Calculated properties

an O dangling bond (backed by one Si) near the interface of SiO2 on Si0.75Ge0.25(001) strained to Si (5.3 Å into the amorphous SiO2 from interface 1, total charge 0, reaction: O-H + H′2 → O-H′ + HH′) was studied in r2SCAN + harmonic transition-state theory (remark: one path at one site in one model; the products have a lower arrangement; only H's modes are counted; no tunnelling; the same calculation in HSE06 missed its lab check), where its kinetic isotope effect on the reverse rate, hydrogen over deuterium (at 125 °C) equals 2.9 and its kinetic isotope effect on the reverse rate, hydrogen over deuterium (at 400 °C) equals 2.5.